Calculated properties

1. NaCuTe (P63/mmc): r2SCAN+rVV10 formation energy from the elements -0.6 eV/atom
2. Ca3O2(OH)2 (R-3m): r2SCAN formation energy from the elements -2.5 eV/atom
3. La4NiC (Cmcm): r2SCAN formation energy from the elements -0.1 eV/atom
4. LaFeH7 (R3m): r2SCAN formation energy from the elements -0.3 eV/atom
5. LaBi2 (Pnnm), non-spin-polarized: r2SCAN formation energy from the elements -0.9 eV/atom
6. Ba2IrGa (Pnma): r2SCAN formation energy from the elements -0.5 eV/atom
7. LiCuCl2 (R-3m): r2SCAN formation energy from the elements -1.2 eV/atom
8. BaNiSn (Pnma): r2SCAN formation energy from the elements -0.3 eV/atom